Simulation summary

CaCd3Zn2N2As2 (#6) was studied in PET-MAD-S 1.6 (machine-learned potential) (remark: doubtful: the cell and its end members may not have kept one structure), where its mixing enthalpy with respect to P21/m Ca2ZnNAs and P21/m Cd2ZnNAs equals -28.11 meV/atom.